monoclinic BaMgB₂O₅ (C2) by SevenNet-0+D3(BJ) (machine-learned potential) -> wavenumber of the lowest-lying optical phonon at the Brillouin zone centre (negative if imaginary) 106.1 cm-1
rhombohedral Hg₅SSeTe₃ (No. 160) by LDA -> V/N 30.9 Å³/atom
AgTa (C2/m) by vdW-DF2 -> electronic DOS in a window of about ±0.4 eV centered on the Fermi energy 0.901 states/eV per atom
BiMgCaBr (R-3m), on the lattice of CaMgBiI by HSE06+D3 -> computed smallest direct gap 1.975 eV
Mg<sub>5</sub>Sr (P6/mmm) by r2SCAN -> wavenumber of the lowest-lying optical phonon at the Brillouin zone centre (negative if imaginary) 72.76 cm-1
AgLiAu<sub>6</sub> (Cmmm) by PBEsol (remark: doubtful: it relaxed to a cell whose proportions differ from the given one's by over 8%) -> K<sub>0</sub> 145 GPa
Zr6PdSi2 (P-62m) by PET-MAD-S 1.6 (machine-learned potential) (remark: without LO-TO splitting) -> top zone-centre optical mode 303 cm-1
PbHf<sub>3</sub> (Cmcm) by HSE06 -> V/N 22.2 Å³/atom